First-principles data

double perovskite Ca2TiSiO6 | r²SCAN | E_form -3.28 eV per atom
Cd1 S5 (#31) | PBE+D4 | E_form -0.10 eV per atom
Fe3 La4 Mn1 O12 (#2) | PBE+U | E_form -2.90 eV per atom
VNi2 (I4/mmm) | GGA-PBEsol (remark: doubtful: it includes the strain energy of another functional's geometry) | E_form -0.21 eV per atom